Calculated properties

TaSn (P213)
functional: LAK
density of states N(E) averaged over approximately EF ± 0.2 eV: 0.330 states/eV per atom

YCu2Al3 (P6/mmm)
functional: HSE06
volume: 17 Å3/atom

FrRuF6 (R-3m)
functional: r²SCAN+rVV10
maximum local spin moment: 1.836 μB

MgSc2N (P63/mmc)
functional: HSE06
remark: doubtful: the k-mesh, or the interpolation on it, may be too coarse
density of states N(E) averaged over approximately EF ± 0.2 eV: 0.724 states/eV per atom